* manganese iron silicide MnFe3Si4 (R3, No. 146), Ni at infinite dilution: DFT-r2SCAN heat of solution of Ni on Fe's site -0.68 eV, heat of solution of Ni on Fe's site at saturation 0.10 eV, change of volume by one atom of Ni on Fe's site -0.8 Å³